{"compound": "rhombohedral BiFeO₃", "space_group": "No. 161", "method": "r2SCAN meta-GGA", "lowest optical phonon at the zone centre (negative if imaginary) [cm⁻¹]": 81.22}
{"compound": "Hf2 O5 Se2 Y2", "space_group": "No. 139", "system": "at a pressure of 4 GPa", "method": "DFT (PBEsol)", "hole mass (harmonic mean over directions) [m_e]": 0.477}
{"compound": "In1 Te1", "system": "2D slab", "method": "HSE06@PBE", "theoretical band gap [eV]": 2.30}
{"compound": "Hf3 N4", "space_group": "No. 220", "method": "DFT (PBEsol)", "static dielectric constant": 14.3, "observed": "Hf3 N4 (amorphous): static permittivity 30 (film, grown by atomic layer deposition)"}